Computed values

largely disordered AuTi/HfO2 stack, with 4.5 O/nm² at the interface
functional: r2SCAN meta-GGA
remark: a learned potential made the glass
work function of the separated electrode: 4.457 eV

cubic LaB6(111)/cubic Ir(111) junction
functional: r2SCAN+rVV10
work per unit area to separate the interface into two free surfaces: 3.45 J m-2
shortest film–substrate distance: 2.07 angstrom
work function difference (LaB6 minus Ir): -1.63 eV

tetragonal Hf3Ge(100)/L12 NbRh3(100) junction
functional: r2SCAN+rVV10
work per unit area to separate the interface into two free surfaces: 4.75 J m-2
shortest film–substrate distance: 2.44 angstrom
work function difference (Hf3Ge minus NbRh3): -0.96 eV

BaSi6 contact to ZnO(10-10)
functional: r2SCAN meta-GGA
interface energy E_int: -0.74 J m-2

crystalline Ni3Ta on amorphous HfO2 with 7 O/nm² between them
functional: r2SCAN meta-GGA
remark: a learned potential made the glass
work function of the separated electrode: 5.441 eV
unrelaxed work of separation: 3.759 J m-2

orthorhombic CaAg(001)/cubic RuSi(110) junction
functional: r2SCAN+rVV10
shortest film–substrate distance: 2.55 angstrom
interfacial dipole energy: -2.12 eV

cubic Bi4Si3O12(110)/polar orthorhombic ZrO2(110) junction
functional: r2SCAN+rVV10
work per unit area to separate the interface into two free surfaces: 1.65 J m-2
shortest film–substrate distance: 2.03 angstrom
interfacial dipole energy: 1.72 eV

cubic AlP(110) on an orthorhombic Sr2Nb2O7(010) substrate
functional: r2SCAN+rVV10 with HSE06 band edges
valence band offset ΔEv (positive if lower in Sr2Nb2O7): 3.27 eV
conduction band offset ΔEc (positive if lower in Sr2Nb2O7): 1.48 eV